DFT results

* Al1 Co4 Fe5 (P4/m, no. 83): r²SCAN formation energy per atom -0.24 eV per atom
* Cs3 I2 Mg1 Na1 Se2 (I-4m2, no. 119): r2SCAN+rVV10 formation energy per atom -1.58 eV per atom